Within PBEsol, a neutral Al vacancy (site 2 of 3) in GaAlN2 (space group P3m1) (48-atom cell) (remark: doubtful: the moment doesn't fit the electron count, so bands are partly filled on this k-mesh) is found to have a net spin magnetisation per cell of 2.692 μB and a largest local magnetic moment (spin contribution) of 0.425 μB.
Within PBEsol+D3(BJ), the (11-20) CdZnSSe surface (space group R3m) (film thickness 8.2 Å) is found to have a conduction band minimum below the vacuum level of 4.2 eV.
the (110) MnCoPd2 surface (space group Pmmm) (film thickness 8.9 Å) was studied in PBE, where its DOS near EF (about ±0.2 eV) equals 0.999 states/eV per atom, its spin polarization near the Fermi level equals -65.84 % and its largest local magnetic moment (spin contribution) equals 3.972 μB.
Within HSE06@PBE, the (100) surface of BaCdPF (space group P4/nmm) (4.3 Å film) is found to have a calculated band gap of 1.5 eV.
Within LDA, a (110) film of PbSnTe2 (about 10 Å thick ({100} on the underlying cubic axes), with Ge for the outermost Sn) is found to have a conduction band minimum below the vacuum level of 4.4 eV.
Within PBEsol, the (001) β-GaAlO3 surface (film thickness 11.1 Å) is found to have a ⟨dNN⟩ of 1.790 Å, a distance between the top and bottom atomic planes of the slab of 10.12 Å and a closest atom–atom distance of 1.740 Å.
the (110) SrZn2Ag surface (space group P4/mmm) (film thickness 9.7 Å) was studied in PBEsol, where its ⟨dNN⟩ equals 2.789 Å, its distance between the top and bottom atomic planes of the slab equals 8.279 Å and its closest atom–atom distance equals 2.513 Å.
PtPd3Si3Ge (space group Cc) was studied in PBEsol, where its calculated band gap equals 0.0 eV.
Within HSE06@PBE, the (100) surface of Al5P3As2 (space group Imm2) (7.9 Å film) is found to have an ionisation energy of 6.1 eV.
Within PBE, the (100) In4AlP2As3 surface (space group C2) (film thickness 18.7 Å) is found to have a calculated band gap of 1.0 eV.
the (100) γ-Nb4N3 surface (space group I4/mmm) (film thickness 10.9 Å) was studied in PBE, where its calculated band gap equals 0.0 eV. Measurements on bulk NbN0.75 (alloy) find a band gap of 0 eV (metallic, no gap).
Within PBE, the (110) Pb5S2Se3 surface (space group C2/m) (film thickness 8.2 Å) is found to have a conduction band minimum below the vacuum level of 3.6 eV.
HfZr4N5 (space group C2/m) was studied in PBEsol, where its DOS near EF (about ±0.4 eV) equals 0.324 states/eV per atom.
Within PBE, the (001) baddeleyite-type TiO2 surface (space group P21/c) (film thickness 9.9 Å) is found to have a conduction band minimum below the vacuum level of 5.0 eV. As measured, TiO2 (phase not stated) has an electron affinity of 4 eV.
the (11-20) InGaP2 surface (space group P3m1) (film thickness 6.1 Å) was studied in HSE06, where its conduction band minimum below the vacuum level equals 4.2 eV.
Within revTPSS, Ni6GaSi (space group P4/mmm) is found to have a volume per atom of 11 A^3/atom.